At the vdW-DF2 level, Sr$_2$PdAlGa$_2$ [P$\bar{6}$m2] shows an atomic volume of 27.6 A^3/atom.
At the SevenNet-0 (machine-learned potential) level, MnIr$_2$Ga [P4/mmm] (remark: doubtful: it relaxed to a cell whose proportions differ from the given one's by over 8%) shows a ΔE$_f$ of -0.31 eV per atom.
According to DFT (r2SCAN), MgCdZn3S5 [R3m] has a min. optical phonon freq. at Γ (imag. as negative) of 36.06 cm⁻¹, a mean electronic dielectric constant ε$_∞$ of 5.079 and a mean long-wavelength refractive index of 2.254.
According to DFT (r2SCAN), Sc$_6$Ga$_2$C [Fm$\bar{3}$m] has a mass density of 3.995 g/cm^3, an average nearest-neighbor distance ⟨d$_{NN}$⟩ of 2.405 Å, an a-axis length of 8.880 Å and a mean distance between the carbon site and the 6 closest atoms of 2.195 Å.